Calculations on tetragonal NiMo7 (P4/mmm) with LDA yield an average DOS within approximately ±0.2 eV of the Fermi level of 0.897 states/eV per atom.

Calculations on orthorhombic CoPdB2 (Pmc21) (keeping the CoNiB2 lattice) with mBEEF yield an average DOS within approximately ±0.2 eV of the Fermi level of 0.482 states/eV per atom.

With SOGGA, we obtain for ZnSn2Se3 (Immm) an average DOS within approximately ±0.2 eV of the Fermi level of 0.130 states/eV per atom.

Calculations on FeIr8 (I4/mmm) with r2SCAN+rVV10 (remark: doubtful: the average over energy may be far from the value at the Fermi level itself, and can even change the other way) yield an average DOS within approximately ±0.2 eV of the Fermi level of 0.885 states/eV per atom.